First-principles data

r2SCAN+rVV10 run on InAl2Sb3 in #9 finished: root-mean-square displacement of In along one axis at 0 K = 0.043 Å, root-mean-square displacement of Al along one axis at 0 K = 0.055 Å, root-mean-square displacement of Sb along one axis at 0 K = 0.040 Å
DFT (r2SCAN) run on Zr3ON in #148 finished: root-mean-square displacement of Zr along one axis at 298 K = 0.056 Å, root-mean-square displacement of O along one axis at 298 K = 0.070 Å, root-mean-square displacement of N along one axis at 298 K = 0.064 Å
DFT (r2SCAN) run on B2O3-II finished: powder d_eff = 0.67 pm/V, d_max for E(2ω) ∥ E(ω) = 0.99 pm/V, Miller's delta = 0.098 pm/V
r2SCAN+SOC run on orthorhombic CaBr2, mobile electrons finished: maximum PF/τ at 300 K with a Seebeck coefficient of at least 100 μV/K in magnitude = 4.2 ×10¹⁰ W/(m K² s)
DFT (r2SCAN) run on CaBiGaB2O7 in #35 finished: ν of the strongest IR band = 1093 cm^-1, maximum IR mode intensity = 1419 km/mol, total integrated IR intensity = 11487 km/mol, highest longitudinal-optic (LO) polar mode frequency = 1213 cm^-1
r2SCAN+SOC run on Bi2PdO4 in #130, positive charge carriers (holes) (remark: The undoped crystal's own electrons and holes change the coefficient by 10 μV/K or more up to 10¹⁹ per cm³ at 300 K, up to 10²⁰ at 600 K and up to 10²⁰ at 900 K, and the second set's often at heavier doping and lower temperature too. Those values hang on the gap, and on giving electrons and holes the same relaxation time. r2SCAN usually makes a gap too narrow. HSE06 gives these bands a gap of 1.43 eV) finished: (PF/τ)_max (300 K) = 29 ×10¹⁰ W/(m K² s), (PF/τ)_max (600 K) = 43 ×10¹⁰ W/(m K² s), (PF/τ)_max (900 K) = 48 ×10¹⁰ W/(m K² s)
DFT (r2SCAN) run on La3PdO6 in #148 finished: root-mean-square displacement of La along one axis at 0 K = 0.032 Å, root-mean-square displacement of Pd along one axis at 0 K = 0.032 Å, root-mean-square displacement of O along one axis at 0 K = 0.059 Å
r2SCAN+rVV10 run on V2MoO8 in #8 (remark: has imaginary modes) finished: wavenumber of the most imaginary phonon mode = -120 cm^-1, ω_max = 1092 cm^-1, ωLO,max at Γ = 1083 cm^-1